Task: estimate the DFT-r2SCAN result for TiMnB$_4$ (P6/mmm).
Answer: mean Bader charge (Ti) 1.54 e, mean Bader charge (Mn) 0.99 e and mean Bader charge (B) -0.63 e

Task: estimate the DFT-r2SCAN result for Hf3ZrBN3 (Pm-3m).
Answer: mean Bader charge (Hf) 1.94 e, mean Bader charge (Zr) 2.06 e, mean Bader charge (B) -2.01 e and mean Bader charge (N) -1.95 e

Task: estimate the DFT-r2SCAN result for ordered SrMg$_{0.5}$Zn$_{0.5}$Ag (Ibam).
Answer: mean Bader charge (Sr) 1.29 e, mean Bader charge (Mg) 1.27 e, mean Bader charge (Ag) -1.81 e and mean Bader charge (Zn) -0.23 e

Task: estimate the r2SCAN+rVV10 result for C$_{10}$H$_{10}$Li$_2$O$_8$S$_2$ (P2$_1$/c).
Answer: mean Bader charge (Li) 0.91 e, mean Bader charge (H) 0.31 e, mean Bader charge (C) -0.05 e, mean Bader charge (O) -1.40 e and mean Bader charge (S) 3.39 e

Q: What does DFT-r2SCAN give for TaFeIrPt (Pmmm)?
A: The mean Bader charge (Ta) is 1.59 e, the mean Bader charge (Fe) is 0.40 e, the mean Bader charge (Ir) is -0.95 e and the mean Bader charge (Pt) is -1.04 e.

Task: estimate the DFT-r2SCAN result for Ti2VC2 (C2/m).
Answer: mean Bader charge (Ti) 1.55 e, mean Bader charge (V) 0.86 e and mean Bader charge (C) -1.98 e

Task: estimate the DFT-r2SCAN result for AcZnIO6 (P312).
Answer: mean Bader charge (Zn) 1.39 e, mean Bader charge (Ac) 2.44 e, mean Bader charge (I) 3.66 e and mean Bader charge (O) -1.25 e

Q: What does DFT-r2SCAN give for Mg$_2$Rh$_2$Ga (P4/mbm)?
A: The mean Bader charge (Mg) is 1.57 e, the mean Bader charge (Rh) is -1.63 e and the mean Bader charge (Ga) is 0.12 e.

Q: What does r2SCAN+rVV10 give for La$_4$O (Pm$\bar{3}$m)?
A: The mean Bader charge (La) is 0.36 e and the mean Bader charge (O) is -1.46 e.

Task: estimate the DFT-r2SCAN result for La2Os2Ge2C (C2/m).
Answer: mean Bader charge (La) 1.56 e, mean Bader charge (Os) -0.57 e, mean Bader charge (Ge) -0.43 e and mean Bader charge (C) -1.13 e

Q: What does DFT-r2SCAN give for La2CuAu4Al3 (P-4m2)?
A: The mean Bader charge (La) is 1.62 e, the mean Bader charge (Cu) is 0.01 e, the mean Bader charge (Au) is -2.01 e and the mean Bader charge (Al) is 1.60 e.

Q: What does r2SCAN+rVV10 give for Nb$_5$Se$_8$ (C2/m)?
A: The mean Bader charge (Nb) is 1.37 e and the mean Bader charge (Se) is -0.86 e.

Q: What does r2SCAN+rVV10 give for ZnBeTe$_2$ (R3m)?
A: The mean Bader charge (Zn) is 0.57 e, the mean Bader charge (Be) is 1.55 e and the mean Bader charge (Te) is -1.06 e.

Task: estimate the r2SCAN+rVV10 result for Cs2BeP2Se6 (C2/c).
Answer: mean Bader charge (Cs) 0.81 e, mean Bader charge (Be) 1.62 e, mean Bader charge (P) 0.41 e and mean Bader charge (Se) -0.68 e

Task: estimate the DFT-r2SCAN result for Ta$_2$VRh$_5$ (Pbam).
Answer: mean Bader charge (Ta) 1.45 e, mean Bader charge (V) 1.10 e and mean Bader charge (Rh) -0.80 e

Q: What does DFT-r2SCAN give for Y$_3$Mg$_3$RhCuAu (P$\bar{6}$)?
A: The mean Bader charge (Y) is 1.56 e, the mean Bader charge (Mg) is 1.31 e, the mean Bader charge (Rh) is -3.05 e, the mean Bader charge (Cu) is -3.00 e and the mean Bader charge (Au) is -2.55 e.